Calculated properties

When CsCaBr3 (Pm-3m) is measured, the density is 3.72 g/cm³ (Eu2+-doped). We ran r2SCAN on CsCaBr3 (cesium calcium tribromide) (Cmcm, #63) and found that its length of lattice vector a is 4.341 angstrom, its length of lattice vector b is 14.90 angstrom, its c is 11.19 angstrom, its calculated density is 3.787 g cm⁻³, its average nearest-neighbor distance is 3.058 angstrom and its minimum nearest-neighbour distance is 2.890 angstrom.